Q: What does r2SCAN+U give for V2O3F3 in P1, triclinic?
A: The electron DOS mass m_de is 8.1 m_e, the conduction band effective density of states N_c at 300 K is 5.7e+20 cm⁻³, the energy offset of the next same-spin conduction band is 0.01 eV, the effective hole mass for density of states calculations is 19 m_e, the valence-band effective DOS at 300 K is 2.1e+21 cm⁻³ and the energy separation to the next valence band of the same spin is 0.11 eV.